r²SCAN ΔSCF on r²SCAN+rVV10 geometries run on bare monoclinic HfO2(-111), Si atom (in C3H9Si; bonded to 3 C, and to O of the surface) of the adsorbed product of the step SiMe3(NMe2) → SiMe3* + NMe2*, coverage 0.76 per nm² (remark: not checked against measurements; the product may have lower forms) finished: Si 2p3/2 core-level shift relative to Si bonded to N and 3 C in gas-phase SiMe3(NMe2) = 0.22 eV, initial-state part of the Si 2p3/2 shift (relative to Si bonded to N and 3 C in gaseous SiMe3(NMe2)) = 1.15 eV, final-state (screening) part of the Si 2p3/2 shift (relative to Si bonded to N and 3 C in gaseous SiMe3(NMe2)) = -0.93 eV
PBEsol on r²SCAN+rVV10 geometries run on BaSnO₃ (perovskite), (001) film at +1% biaxial strain, space group P4/mmm, pseudocubic axes a ≤ b (remark: not checked against measurements) finished: mean Born dynamical charge of barium in the a direction = 2.77 e, mean Born charge of barium in the b direction = 2.77 e, mean Born effective charge Z*_cc of Ba = 2.78 e, mean Born dynamical charge of tin in the a direction = 4.47 e, mean Born charge of tin in the b direction = 4.47 e, mean Born effective charge Z*_cc of Sn = 4.43 e
LAK on r²SCAN geometries run on indium zinc oxide (amorphous, 1 In per 2 Zn), Zn atom (bonded to 5 O at 1.99 to 2.21 Å), defect-free, quenched sample 2 (remark: such values missed their lab check; a learned potential made the glass) finished: ⁶⁷Zn NMR quadrupolar coupling parameter C_Q = 12.1 MHz
r²SCAN run on amorphous indium gallium zinc oxide with an atomic ratio of In:Ga:Zn = 10:1:1, Ga atom (bonded to 4 O; 3.41 Å from the defect) at an O vacancy (charge 0; the missing O was bonded to 4 In; nearest metals In at 1.7 Å, In at 2.3 Å, In at 2.6 Å, In at 2.7 Å and Ga at 3.4 Å) (remark: such values missed their lab check; a learned potential made the glass; it may ionize in a larger cell) finished: ⁷¹Ga quadrupole coupling constant (C_Q) = 10.0 MHz, asymmetry parameter η of the electric field gradient tensor = 0.87